Simulation summary

orthorhombic TlCuSe4 in Pna2_1 | r²SCAN+rVV10 | largest principal value of the r2SCAN BTE lattice thermal conductivity tensor at 300 K: 0.50 W m-1 K-1
chalcopyrite-type zinc germanium phosphide, temperature: 300 | r2SCAN | largest principal value of the r2SCAN BTE lattice thermal conductivity tensor at 300 K: 41.37 W m-1 K-1 | direction-averaged phonon thermal conductivity of the isotopically pure crystal at 300 K from the Boltzmann transport equation with r2SCAN: 44.91 W m-1 K-1 | r2SCAN BTE 4ph share of heat-carrying phonon scattering at T = 300 K: 8.8 % | Λ at κ_cum/κL = 0.5 (r2SCAN phonon BTE, 300 K): 503.0 nm | lattice contribution to the thermal conductivity along a at 300 K (Boltzmann transport, r2SCAN functional): 41.37 W m-1 K-1 | phonon thermal conductivity along b at 300 K from r²SCAN Boltzmann transport calculations: 41.37 W m-1 K-1 [observed: thermal conductivity 35 W/(m K) (single crystal, in the basal plane)]
RuOs2Al2Ge3 in P-4n2, temperature: 300 | r2SCAN | largest principal value of the r2SCAN BTE lattice thermal conductivity tensor at 300 K: 1.55 W m-1 K-1 | direction-averaged phonon thermal conductivity of the isotopically pure crystal at 300 K from the Boltzmann transport equation with r2SCAN: 1.33 W m-1 K-1 | r2SCAN BTE 4ph share of heat-carrying phonon scattering at T = 300 K: 20.6 % | Λ at κ_cum/κL = 0.5 (r2SCAN phonon BTE, 300 K): 11.1 nm | lattice contribution to the thermal conductivity along a at 300 K (Boltzmann transport, r2SCAN functional): 1.55 W m-1 K-1 | phonon thermal conductivity along b at 300 K from r²SCAN Boltzmann transport calculations: 1.55 W m-1 K-1
BeHfO3 in R-3c, temperature: 300 | r2SCAN | largest principal value of the r2SCAN BTE lattice thermal conductivity tensor at 300 K: 19.19 W m-1 K-1 | direction-averaged phonon thermal conductivity of the isotopically pure crystal at 300 K from the Boltzmann transport equation with r2SCAN: 18.82 W m-1 K-1 | r2SCAN BTE 4ph share of heat-carrying phonon scattering at T = 300 K: 3.9 % | Λ at κ_cum/κL = 0.5 (r2SCAN phonon BTE, 300 K): 92.4 nm | lattice contribution to the thermal conductivity along a at 300 K (Boltzmann transport, r2SCAN functional): 18.45 W m-1 K-1 | phonon thermal conductivity along b at 300 K from r²SCAN Boltzmann transport calculations: 18.45 W m-1 K-1
monoclinic SrPt4P6 in C2/c | r2SCAN | largest principal value of the r2SCAN BTE lattice thermal conductivity tensor at 300 K: 15.80 W m-1 K-1
rhombohedral ordered Sc0.2Al0.8N in R3m, temperature: 300, grain: 20 | r2SCAN | largest principal value of the r2SCAN BTE lattice thermal conductivity tensor at 300 K: 130.07 W m-1 K-1 | direction-averaged phonon thermal conductivity of the isotopically pure crystal at 300 K from the Boltzmann transport equation with r2SCAN: 99.46 W m-1 K-1 | r2SCAN BTE 4ph share of heat-carrying phonon scattering at T = 300 K: 3.0 % | Λ at κ_cum/κL = 0.5 (r2SCAN phonon BTE, 300 K): 79.4 nm | lattice contribution to the thermal conductivity along a at 300 K (Boltzmann transport, r2SCAN functional): 130.07 W m-1 K-1 | phonon thermal conductivity along b at 300 K from r²SCAN Boltzmann transport calculations: 130.07 W m-1 K-1
Ca3Al2Si2Te2 in R-3m, temperature: 300 | r2SCAN (remark: without scattering by electrons) | largest principal value of the r2SCAN BTE lattice thermal conductivity tensor at 300 K: 6.12 W m-1 K-1 | direction-averaged phonon thermal conductivity of the isotopically pure crystal at 300 K from the Boltzmann transport equation with r2SCAN: 5.31 W m-1 K-1 | lattice contribution to the thermal conductivity along a at 300 K (Boltzmann transport, r2SCAN functional): 6.12 W m-1 K-1 | phonon thermal conductivity along b at 300 K from r²SCAN Boltzmann transport calculations: 6.12 W m-1 K-1 | κph ∥ c (300 K, BTE, r2SCAN): 3.26 W m-1 K-1
trigonal ZnBe31O32 in P3m1, temperature: 300 | r2SCAN | largest principal value of the r2SCAN BTE lattice thermal conductivity tensor at 300 K: 153.53 W m-1 K-1 | direction-averaged phonon thermal conductivity of the isotopically pure crystal at 300 K from the Boltzmann transport equation with r2SCAN: 93.76 W m-1 K-1 | r2SCAN BTE 4ph share of heat-carrying phonon scattering at T = 300 K: 4.3 % | Λ at κ_cum/κL = 0.5 (r2SCAN phonon BTE, 300 K): 58.9 nm | lattice contribution to the thermal conductivity along a at 300 K (Boltzmann transport, r2SCAN functional): 60.36 W m-1 K-1 | phonon thermal conductivity along b at 300 K from r²SCAN Boltzmann transport calculations: 60.36 W m-1 K-1
orthorhombic zinc tin nitride in Pna2_1, temperature: 300 | r²SCAN+rVV10 | largest principal value of the r2SCAN BTE lattice thermal conductivity tensor at 300 K: 49.39 W m-1 K-1 | direction-averaged phonon thermal conductivity of the isotopically pure crystal at 300 K from the Boltzmann transport equation with r2SCAN: 56.73 W m-1 K-1 | r2SCAN BTE 4ph share of heat-carrying phonon scattering at T = 300 K: 5.6 % | Λ at κ_cum/κL = 0.5 (r2SCAN phonon BTE, 300 K): 274.1 nm | lattice contribution to the thermal conductivity along a at 300 K (Boltzmann transport, r2SCAN functional): 47.18 W m-1 K-1 | phonon thermal conductivity along b at 300 K from r²SCAN Boltzmann transport calculations: 47.76 W m-1 K-1
monoclinic Ca3Al2As4 in C2/c | r2SCAN | largest principal value of the r2SCAN BTE lattice thermal conductivity tensor at 300 K: 2.35 W m-1 K-1
monoclinic Se2S in C2, temperature: 300 | r²SCAN+rVV10 | largest principal value of the r2SCAN BTE lattice thermal conductivity tensor at 300 K: 3.87 W m-1 K-1 | direction-averaged phonon thermal conductivity of the isotopically pure crystal at 300 K from the Boltzmann transport equation with r2SCAN: 1.85 W m-1 K-1 | r2SCAN BTE 4ph share of heat-carrying phonon scattering at T = 300 K: 11.7 % | Λ at κ_cum/κL = 0.5 (r2SCAN phonon BTE, 300 K): 10.8 nm | lattice contribution to the thermal conductivity along a at 300 K (Boltzmann transport, r2SCAN functional): 0.92 W m-1 K-1 | phonon thermal conductivity along b at 300 K from r²SCAN Boltzmann transport calculations: 0.68 W m-1 K-1
orthorhombic Na2AuP in Cmcm, temperature: 300 | r2SCAN | largest principal value of the r2SCAN BTE lattice thermal conductivity tensor at 300 K: 1.46 W m-1 K-1 | direction-averaged phonon thermal conductivity of the isotopically pure crystal at 300 K from the Boltzmann transport equation with r2SCAN: 1.37 W m-1 K-1 | r2SCAN BTE 4ph share of heat-carrying phonon scattering at T = 300 K: 18.2 % | Λ at κ_cum/κL = 0.5 (r2SCAN phonon BTE, 300 K): 5.7 nm | lattice contribution to the thermal conductivity along a at 300 K (Boltzmann transport, r2SCAN functional): 1.41 W m-1 K-1 | phonon thermal conductivity along b at 300 K from r²SCAN Boltzmann transport calculations: 1.23 W m-1 K-1
WFeGe in F-43m, temperature: 300 | r²SCAN+rVV10 | largest principal value of the r2SCAN BTE lattice thermal conductivity tensor at 300 K: 36.13 W m-1 K-1 | direction-averaged phonon thermal conductivity of the isotopically pure crystal at 300 K from the Boltzmann transport equation with r2SCAN: 37.93 W m-1 K-1 | r2SCAN BTE 4ph share of heat-carrying phonon scattering at T = 300 K: 2.2 % | Λ at κ_cum/κL = 0.5 (r2SCAN phonon BTE, 300 K): 120.6 nm | lattice contribution to the thermal conductivity along a at 300 K (Boltzmann transport, r2SCAN functional): 36.13 W m-1 K-1 | phonon thermal conductivity along b at 300 K from r²SCAN Boltzmann transport calculations: 36.13 W m-1 K-1
triclinic RhIr3S6 in P-1, temperature: 300 | r2SCAN | largest principal value of the r2SCAN BTE lattice thermal conductivity tensor at 300 K: 25.82 W m-1 K-1 | direction-averaged phonon thermal conductivity of the isotopically pure crystal at 300 K from the Boltzmann transport equation with r2SCAN: 22.72 W m-1 K-1 | r2SCAN BTE 4ph share of heat-carrying phonon scattering at T = 300 K: 2.3 % | Λ at κ_cum/κL = 0.5 (r2SCAN phonon BTE, 300 K): 131.9 nm | lattice contribution to the thermal conductivity along a at 300 K (Boltzmann transport, r2SCAN functional): 18.35 W m-1 K-1 | phonon thermal conductivity along b at 300 K from r²SCAN Boltzmann transport calculations: 25.81 W m-1 K-1
orthorhombic potassium aurate in Cmce | r2SCAN | largest principal value of the r2SCAN BTE lattice thermal conductivity tensor at 300 K: 3.99 W m-1 K-1
aragonite-type strontium carbonate | r2SCAN | largest principal value of the r2SCAN BTE lattice thermal conductivity tensor at 300 K: 3.53 W m-1 K-1
tetragonal Zn2AuGaTe4 in I-42m, temperature: 300 | r²SCAN+rVV10 | largest principal value of the r2SCAN BTE lattice thermal conductivity tensor at 300 K: 1.71 W m-1 K-1 | direction-averaged phonon thermal conductivity of the isotopically pure crystal at 300 K from the Boltzmann transport equation with r2SCAN: 1.62 W m-1 K-1 | r2SCAN BTE 4ph share of heat-carrying phonon scattering at T = 300 K: 27.4 % | Λ at κ_cum/κL = 0.5 (r2SCAN phonon BTE, 300 K): 21.4 nm | lattice contribution to the thermal conductivity along a at 300 K (Boltzmann transport, r2SCAN functional): 1.71 W m-1 K-1 | phonon thermal conductivity along b at 300 K from r²SCAN Boltzmann transport calculations: 1.71 W m-1 K-1
hexagonal KGaAl2SnP4 in P6_3mc, temperature: 300 | r²SCAN+rVV10 | largest principal value of the r2SCAN BTE lattice thermal conductivity tensor at 300 K: 13.29 W m-1 K-1 | direction-averaged phonon thermal conductivity of the isotopically pure crystal at 300 K from the Boltzmann transport equation with r2SCAN: 10.09 W m-1 K-1 | r2SCAN BTE 4ph share of heat-carrying phonon scattering at T = 300 K: 10.6 % | Λ at κ_cum/κL = 0.5 (r2SCAN phonon BTE, 300 K): 37.5 nm | lattice contribution to the thermal conductivity along a at 300 K (Boltzmann transport, r2SCAN functional): 13.29 W m-1 K-1 | phonon thermal conductivity along b at 300 K from r²SCAN Boltzmann transport calculations: 13.29 W m-1 K-1
monoclinic Hg3W4Mo2Se12 in C2/m, temperature: 300 | r²SCAN+rVV10 | largest principal value of the r2SCAN BTE lattice thermal conductivity tensor at 300 K: 10.68 W m-1 K-1 | direction-averaged phonon thermal conductivity of the isotopically pure crystal at 300 K from the Boltzmann transport equation with r2SCAN: 7.70 W m-1 K-1 | r2SCAN BTE 4ph share of heat-carrying phonon scattering at T = 300 K: 10.0 % | Λ at κ_cum/κL = 0.5 (r2SCAN phonon BTE, 300 K): 41.6 nm | lattice contribution to the thermal conductivity along a at 300 K (Boltzmann transport, r2SCAN functional): 10.68 W m-1 K-1 | phonon thermal conductivity along b at 300 K from r²SCAN Boltzmann transport calculations: 10.53 W m-1 K-1
orthorhombic Cs4BiZnInTe3 in Pma2, temperature: 300 | r2SCAN | largest principal value of the r2SCAN BTE lattice thermal conductivity tensor at 300 K: 0.66 W m-1 K-1 | direction-averaged phonon thermal conductivity of the isotopically pure crystal at 300 K from the Boltzmann transport equation with r2SCAN: 0.40 W m-1 K-1 | r2SCAN BTE 4ph share of heat-carrying phonon scattering at T = 300 K: 10.3 % | Λ at κ_cum/κL = 0.5 (r2SCAN phonon BTE, 300 K): 14.9 nm | lattice contribution to the thermal conductivity along a at 300 K (Boltzmann transport, r2SCAN functional): 0.66 W m-1 K-1 | phonon thermal conductivity along b at 300 K from r²SCAN Boltzmann transport calculations: 0.24 W m-1 K-1
zincblende beryllium oxide, temperature: 300, grain: 20 | r²SCAN+rVV10 | largest principal value of the r2SCAN BTE lattice thermal conductivity tensor at 300 K: 470.58 W m-1 K-1 | direction-averaged phonon thermal conductivity of the isotopically pure crystal at 300 K from the Boltzmann transport equation with r2SCAN: 480.76 W m-1 K-1 | r2SCAN BTE 4ph share of heat-carrying phonon scattering at T = 300 K: 5.0 % | Λ at κ_cum/κL = 0.5 (r2SCAN phonon BTE, 300 K): 116.2 nm | lattice contribution to the thermal conductivity along a at 300 K (Boltzmann transport, r2SCAN functional): 470.58 W m-1 K-1 | phonon thermal conductivity along b at 300 K from r²SCAN Boltzmann transport calculations: 470.58 W m-1 K-1 [observed: BeO (bromellite, P63mc): thermal conductivity 370 W/(m K) (in the basal plane)]
tetragonal Ti2Nb3Co4CuGe5 in I-4m2, temperature: 300 | r2SCAN | largest principal value of the r2SCAN BTE lattice thermal conductivity tensor at 300 K: 22.12 W m-1 K-1 | direction-averaged phonon thermal conductivity of the isotopically pure crystal at 300 K from the Boltzmann transport equation with r2SCAN: 20.60 W m-1 K-1 | r2SCAN BTE 4ph share of heat-carrying phonon scattering at T = 300 K: 3.6 % | Λ at κ_cum/κL = 0.5 (r2SCAN phonon BTE, 300 K): 51.2 nm | lattice contribution to the thermal conductivity along a at 300 K (Boltzmann transport, r2SCAN functional): 22.12 W m-1 K-1 | phonon thermal conductivity along b at 300 K from r²SCAN Boltzmann transport calculations: 22.12 W m-1 K-1
rhombohedral MgZr(BO3)2 in R-3, temperature: 300 | r2SCAN | largest principal value of the r2SCAN BTE lattice thermal conductivity tensor at 300 K: 9.72 W m-1 K-1 | direction-averaged phonon thermal conductivity of the isotopically pure crystal at 300 K from the Boltzmann transport equation with r2SCAN: 9.32 W m-1 K-1 | r2SCAN BTE 4ph share of heat-carrying phonon scattering at T = 300 K: 4.0 % | Λ at κ_cum/κL = 0.5 (r2SCAN phonon BTE, 300 K): 30.1 nm | lattice contribution to the thermal conductivity along a at 300 K (Boltzmann transport, r2SCAN functional): 9.72 W m-1 K-1 | phonon thermal conductivity along b at 300 K from r²SCAN Boltzmann transport calculations: 9.72 W m-1 K-1
tetragonal B2BiAs in P-4m2, temperature: 300 | r²SCAN+rVV10 | largest principal value of the r2SCAN BTE lattice thermal conductivity tensor at 300 K: 175.30 W m-1 K-1 | direction-averaged phonon thermal conductivity of the isotopically pure crystal at 300 K from the Boltzmann transport equation with r2SCAN: 148.81 W m-1 K-1 | r2SCAN BTE 4ph share of heat-carrying phonon scattering at T = 300 K: 8.0 % | Λ at κ_cum/κL = 0.5 (r2SCAN phonon BTE, 300 K): 291.9 nm | lattice contribution to the thermal conductivity along a at 300 K (Boltzmann transport, r2SCAN functional): 175.30 W m-1 K-1 | phonon thermal conductivity along b at 300 K from r²SCAN Boltzmann transport calculations: 175.30 W m-1 K-1
half-Heusler TiNiGe in F-43m, temperature: 300 | r2SCAN | largest principal value of the r2SCAN BTE lattice thermal conductivity tensor at 300 K: 26.16 W m-1 K-1 | direction-averaged phonon thermal conductivity of the isotopically pure crystal at 300 K from the Boltzmann transport equation with r2SCAN: 30.23 W m-1 K-1 | r2SCAN BTE 4ph share of heat-carrying phonon scattering at T = 300 K: 3.9 % | Λ at κ_cum/κL = 0.5 (r2SCAN phonon BTE, 300 K): 50.2 nm | lattice contribution to the thermal conductivity along a at 300 K (Boltzmann transport, r2SCAN functional): 26.16 W m-1 K-1 | phonon thermal conductivity along b at 300 K from r²SCAN Boltzmann transport calculations: 26.16 W m-1 K-1
tetragonal ordered Mg0.75Cd0.25Po in I-42m | r²SCAN+rVV10 | largest principal value of the r2SCAN BTE lattice thermal conductivity tensor at 300 K: 3.01 W m-1 K-1
ZnAlAsSe in Pmn21 | r²SCAN+rVV10 | largest principal value of the r2SCAN BTE lattice thermal conductivity tensor at 300 K: 16.84 W m-1 K-1
ε-vanadyl phosphate in Cc | r2SCAN | largest principal value of the r2SCAN BTE lattice thermal conductivity tensor at 300 K: 9.00 W m-1 K-1
stannite-type Cu2CdSiTe4, temperature: 300 | r2SCAN | largest principal value of the r2SCAN BTE lattice thermal conductivity tensor at 300 K: 5.17 W m-1 K-1 | direction-averaged phonon thermal conductivity of the isotopically pure crystal at 300 K from the Boltzmann transport equation with r2SCAN: 4.93 W m-1 K-1 | r2SCAN BTE 4ph share of heat-carrying phonon scattering at T = 300 K: 16.9 % | Λ at κ_cum/κL = 0.5 (r2SCAN phonon BTE, 300 K): 117.8 nm | lattice contribution to the thermal conductivity along a at 300 K (Boltzmann transport, r2SCAN functional): 5.17 W m-1 K-1 | phonon thermal conductivity along b at 300 K from r²SCAN Boltzmann transport calculations: 5.17 W m-1 K-1
trigonal CaAs2O6 in P-31m, temperature: 300 | r2SCAN | largest principal value of the r2SCAN BTE lattice thermal conductivity tensor at 300 K: 21.73 W m-1 K-1 | direction-averaged phonon thermal conductivity of the isotopically pure crystal at 300 K from the Boltzmann transport equation with r2SCAN: 17.24 W m-1 K-1 | r2SCAN BTE 4ph share of heat-carrying phonon scattering at T = 300 K: 3.4 % | Λ at κ_cum/κL = 0.5 (r2SCAN phonon BTE, 300 K): 34.7 nm | lattice contribution to the thermal conductivity along a at 300 K (Boltzmann transport, r2SCAN functional): 21.73 W m-1 K-1 | phonon thermal conductivity along b at 300 K from r²SCAN Boltzmann transport calculations: 21.73 W m-1 K-1
cubic ThCoBi in F-43m, temperature: 300 | r2SCAN | largest principal value of the r2SCAN BTE lattice thermal conductivity tensor at 300 K: 11.92 W m-1 K-1 | direction-averaged phonon thermal conductivity of the isotopically pure crystal at 300 K from the Boltzmann transport equation with r2SCAN: 11.92 W m-1 K-1 | r2SCAN BTE 4ph share of heat-carrying phonon scattering at T = 300 K: 13.0 % | Λ at κ_cum/κL = 0.5 (r2SCAN phonon BTE, 300 K): 26.7 nm | lattice contribution to the thermal conductivity along a at 300 K (Boltzmann transport, r2SCAN functional): 11.92 W m-1 K-1 | phonon thermal conductivity along b at 300 K from r²SCAN Boltzmann transport calculations: 11.92 W m-1 K-1
orthorhombic Ca2LuInTe4 in Cmmm, temperature: 300 | r2SCAN | largest principal value of the r2SCAN BTE lattice thermal conductivity tensor at 300 K: 2.73 W m-1 K-1 | direction-averaged phonon thermal conductivity of the isotopically pure crystal at 300 K from the Boltzmann transport equation with r2SCAN: 2.49 W m-1 K-1 | 4ph share of heat-carrying phonon scattering at T = 300 K in r2SCAN: 15 % | Λ at κ_cum/κL = 0.5 (r2SCAN phonon BTE, 300 K): 18.2 nm | lattice contribution to the thermal conductivity along a at 300 K (Boltzmann transport, r2SCAN functional): 2.37 W m-1 K-1 | phonon thermal conductivity along b at 300 K from r²SCAN Boltzmann transport calculations: 2.28 W m-1 K-1